Simulation summary

PET-MAD-S 1.6 (machine-learned potential) run on TiSn3S7Se (R3m, #160), +1% [0001] uniaxial strain finished: energy relative to the unstrained cell = 0.598 meV/atom, uniaxial stress, positive in tension = 0.843 GPa
PET-OMat-S (machine-learned potential) run on Zr3Ni4Ge2Si2 (Immm, #71), under biaxial strain of +3% in the (010) plane finished: energy relative to the unstrained cell = 22.82 meV/atom, mean in-plane stress, positive in tension = 7.784 GPa
EAM (force field) run on Ti4W5 (P-3m1, #164), under biaxial strain of +1% in the (10-10) plane finished: energy relative to the unstrained cell = 3.979 meV/atom, mean in-plane stress, positive in tension = 3.796 GPa
PET-OMat-S (machine-learned potential) run on Ti (P6/mmm), +3.6% shear strain between [11-20] and [1-100] finished: energy relative to the unstrained cell = 3.801 meV/atom, shear stress = 1.979 GPa
vdW-DF2 run on SrCaMg4Al4N8 (P1, #1), under biaxial strain of +1.5% in the (001) plane finished: energy relative to the unstrained cell = 4.252 meV/atom, mean in-plane stress, positive in tension = 3.586 GPa
SevenNet-0 (machine-learned potential) run on Ga3Al2P2Sb3 (I-4m2, #119), sheared by +3% between the [110] and [001] axes finished: energy relative to the unstrained cell = 1.528 meV/atom, shear stress = 0.638 GPa
MACE-MPA-0 (machine-learned potential) run on NiAs-type ScTe (P63/mmc), -2.4% uniaxial strain along [11-20] finished: energy relative to the unstrained cell = 2.621 meV/atom, uniaxial stress, positive in tension = -1.388 GPa
DFT-r2SCAN run on SnPtO4 (Cmmm, #65), under biaxial strain of +1.5% in the (100) plane finished: energy relative to the unstrained cell = 9.252 meV/atom, mean in-plane stress, positive in tension = 8.289 GPa